an intermediate in the gas-phase exchange of ligands between MoHCl4 and BH3 to give MoH2Cl3 and BH2Cl (doublet, with both the old and the new bonds, off the path) was studied in ωB97X-V, where its r_Mo–B (extra reactant–reactant bond) equals 2.57 angstrom, its Mayer bond order of the extra molybdenum–boron bond connecting the two reactant fragments equals 0.23, its Hirshfeld fragment charge (first reactant) equals 0.15 e and its sum of atomic spin populations over the first reactant equals 0.99.